First-principles data

Mg at the Σ7 (321)[-111] symmetric tilt grain boundary in fcc Ir (substituting for Ir, 1.21 solute atoms per nm²) was studied in LAK + Landauer transport (remark: the same calculation in r2SCAN missed its lab check on pure metals' clean boundaries; may not be converged), where its specific resistance added to the clean boundary's equals 0.031 fΩ m², its specific resistance equals 0.848 fΩ m², its mean electron reflection probability equals 62.6 % and its Landauer conductance per area equals 0.7378 ×10¹⁵ S/m².

Within LAK + Landauer transport, Ru at the Σ9 (114)[1-10] symmetric tilt grain boundary in fcc Rh (substituting for Rh, 0.82 solute atoms per nm²) (remark: the same calculation in r2SCAN missed its lab check on pure metals' clean boundaries; may not be converged) is found to have a specific resistance added to the clean boundary's of 0.008 fΩ m², a specific resistance of 0.407 fΩ m², a mean electron reflection probability of 49.3 % and a Landauer conductance per area of 1.211 ×10¹⁵ S/m².

Mo at the Σ = 9 (114)[11̄0] symmetric tilt grain boundary in bcc W (taking the place of tungsten atoms, 1.17 solute atoms per square nanometre) was studied in r2SCAN + Landauer transport (remark: this method missed its lab check on pure metals' clean boundaries; may not be converged), where its specific resistance added to the clean boundary's equals 0 fΩ m², its specific resistance equals 1.32 fΩ m², its mean electron reflection probability equals 53.5 % and its Landauer conductance per area equals 0.4047 ×10¹⁵ S/m².